DFT results

Compound, Space group, Case, Functional, Remark, Result
BaMn2F6, P-31m, -, DSH, -, magnetic moment 1.11 μB/atom
Y4Ir7Pb6, Im-3m, -, r²SCAN, -, volume 20.5 Å³ per atom
NaSbTe2, P1, "P1-ordered, unlike-pair fraction 58%", LAK, doubtful, CBM effective mass 0.30 m₀
PbZnBiH, P3m1, -, optPBE-vdW, -, enthalpy of formation 0.17 eV/atom
La6BiSbO6, Cm, -, r²SCAN, doubtful, mh* (harmonic average over directions) 0.350 m₀
Hg4Be3Se2Te5, R3m, -, HSE, doubtful: it includes the strain energy of another functional's geometry, enthalpy of formation -0.30 eV/atom
C10H24N2O4, C2/m, -, HLE16, -, theoretical minimum direct band gap 4.058 eV
FeCd2SeTe2, C2/m, -, GGA-PBEsol, "doubtful: the cells may differ in a second way, such as a distortion that only some of them made, so their differences needn't come from the stated change", volume 23.6 Å³ per atom
MnRuNi2Al4, P4/mmm, -, HSE, -, theoretical band gap Eg 0.00 eV
C9H3F2NO2S, C2/c, -, r²SCAN+D3(BJ), -, crystal density 1.812 g/cm³; mean distance to the closest neighbouring atom 1.275 Å; a 17.61 Å; length of lattice vector b 5.684 Å; unit-cell parameter c 17.73 Å; β (conventional cell) 110.2 degrees
C13H12Cl2N2OZn, P-1, -, r²SCAN+D3(BJ), doubtful: the cell isn't fully relaxed, CBM effective mass 6.34 m₀
Mg4In2AsPN8, Pm, -, HSE, -, theoretical minimum direct band gap 3.152 eV
ReGe, P2_13, -, r²SCAN, -, enthalpy of formation 0.15 eV/atom
Ti5Mo4Al, P4/mmm, -, r²SCAN+rVV10, -, DOS within ~0.2 eV of EF 1.289 states/eV per atom
C6Br4O6Ru2, C2/m, at a pressure of 2 GPa, CHGNet 0.3.0+D3(BJ) (machine-learned potential), -, volume 16.6 Å³ per atom
TaRh3Co3Al, Amm2, -, r²SCAN, -, longest Al bond length in the first coordination shell 2.741 Å